[r2SCAN+rVV10//rev-vdW-DF2] reaction Ru(C2H5)Cp(CO)2* + O* → Ru(C2H4)Cp(CO)2* + OH* on Ru(0001) precovered with 7.5 O per nm², supercell area of 1.59 nm² (remark: the same calculation in rev-vdW-DF2 missed its lab check on clean surfaces' barriers; the clean surface's cell may differ in width): change in transition-state energy from the clean surface, with both energies relative to the gas = 1.84 eV
[r2SCAN+rVV10//rev-vdW-DF2] H abstraction from CH3OH* to give CH3O* and H* on Mo(110) bearing 1.7 PhEt per nm², 1.75 nm² cell, PhEt: ethylbenzene (remark: the same calculation in rev-vdW-DF2 missed its lab check on clean surfaces' barriers; the search may have missed a lower arrangement of the layer; the clean surface's cell may differ in width): change in transition-state energy from the clean surface, with both energies relative to the gas = 0.15 eV